DFT results

Formula, Symmetry, Case, Functional, Result
Hf2Ti2CN3, Cmmm, -, MACE-MPA-0 (machine-learned potential), GH 171.2 GPa; polycrystalline Young's modulus (Hill) 424.8 GPa; Hill-averaged Poisson ratio 0.240; isotropic aggregate VP 7.202 km/s; vt (polycrystal) 4.210 km/s; θD from elastic constants 627.2 K
LaZr2Ni, "P4/mmm, no. 123", -, PET-OMat-S (machine-learned potential), GH 22.01 GPa; polycrystalline Young's modulus (Hill) 59.34 GPa; C11 109.8 GPa; C12 40.59 GPa; C13 51.43 GPa; C33 81.22 GPa
Hf3SnS8, "P2, no. 3", -, PET-OMAD-S (machine-learned potential), GH 38.10 GPa; polycrystalline Young's modulus (Hill) 98.41 GPa; maximum zone-centre vibrational frequency of the computational cell 387.8 cm-1; excess enthalpy over a mechanical mixture of Pbcn SnS2 and Pbcn HfS2 4.337 meV per atom; Hill-averaged Poisson ratio 0.292; isotropic aggregate VP 4.695 km/s
CdHgZnTe3, P3m1, -, PET-MAD-S 1.6 (machine-learned potential), GH 15.60 GPa; polycrystalline Young's modulus (Hill) 41.53 GPa; C11 64.15 GPa; C12 29.15 GPa; C13 27.23 GPa; C33 74.42 GPa
In3RhGa2, "Immm, no. 71", -, MACE-MPA-0 (machine-learned potential), GH 16.51 GPa; polycrystalline Young's modulus (Hill) 45.41 GPa; Hill-averaged Poisson ratio 0.375; isotropic aggregate VP 3.256 km/s; vt (polycrystal) 1.454 km/s; θD from elastic constants 177.6 K
CaZnP, "C2/m, no. 12", -, PET-MAD-S 1.6+D3(BJ) (machine-learned potential), GH 30.27 GPa; polycrystalline Young's modulus (Hill) 77.95 GPa; Hill-averaged Poisson ratio 0.288; isotropic aggregate VP 5.269 km/s; vt (polycrystal) 2.877 km/s; θD from elastic constants 348.2 K
NaScOsH6, "F-43m, no. 216", -, PET-MAD-S 1.6 (machine-learned potential), GH 46.79 GPa; polycrystalline Young's modulus (Hill) 117.5 GPa; C11 150.1 GPa; C12 45.02 GPa; C44 43.30 GPa; Hill-averaged Poisson ratio 0.255
NiAuTe, "F-43m, no. 216", -, MACE-MPA-0 (machine-learned potential), GH 10.67 GPa; polycrystalline Young's modulus (Hill) 30.75 GPa; C11 113.3 GPa; C12 73.42 GPa; C44 6.83 GPa; Hill-averaged Poisson ratio 0.441
La2SeSHF, "P3m1, no. 156", "superlattice, 1/1 stacking", SevenNet-l3i5 (machine-learned potential), GH 37.39 GPa; polycrystalline Young's modulus (Hill) 96.32 GPa; maximum zone-centre vibrational frequency of the computational cell 919.7 cm-1; Hill-averaged Poisson ratio 0.288; isotropic aggregate VP 4.693 km/s; vt (polycrystal) 2.560 km/s
TaNb2AsP2, "Imm2, no. 44", -, PET-OMAD-S (machine-learned potential), GH 91.95 GPa; polycrystalline Young's modulus (Hill) 235.4 GPa; Hill-averaged Poisson ratio 0.280; isotropic aggregate VP 5.890 km/s; vt (polycrystal) 3.256 km/s; θD from elastic constants 428.0 K
LiRuCl6, P-1, -, PET-OMat-S (machine-learned potential), GH 6.93 GPa; polycrystalline Young's modulus (Hill) 17.63 GPa; Hill-averaged Poisson ratio 0.272; isotropic aggregate VP 2.816 km/s; vt (polycrystal) 1.576 km/s; θD from elastic constants 181.4 K
Y2NbVO8, "I-4m2, no. 119", -, PBEsol, GH 46.26 GPa; polycrystalline Young's modulus (Hill) 124.8 GPa; maximum zone-centre vibrational frequency of the computational cell 904.6 cm-1; excess enthalpy over a mechanical mixture of I41/amd YVO4 and I41/amd YNbO4 1.165 meV per atom; Hill-averaged Poisson ratio 0.348; isotropic aggregate VP 6.628 km/s
Cs2TlIrCl6, "Fm-3m, no. 225", -, PBEsol, GH 10.02 GPa; polycrystalline Young's modulus (Hill) 26.47 GPa; C11 54.19 GPa; C12 9.85 GPa; C44 5.50 GPa
SrTe2, "I4/mcm, no. 140", -, PBEsol, GH 20.68 GPa; polycrystalline Young's modulus (Hill) 52.26 GPa; C11 60.65 GPa; C12 39.86 GPa; C13 20.90 GPa; C33 52.80 GPa
Sc2CSe, "P6_3/mmc, no. 194", -, PET-OMAD-S (machine-learned potential), GH 84.45 GPa; polycrystalline Young's modulus (Hill) 203.2 GPa; C11 217.7 GPa; C12 53.62 GPa; C13 64.56 GPa; C33 225.7 GPa
TaV2N3, R32, -, PET-OMAD-S (machine-learned potential), GH 222.9 GPa; polycrystalline Young's modulus (Hill) 539.7 GPa; C11 571.5 GPa; C12 156.8 GPa; C13 146.6 GPa; C33 773.8 GPa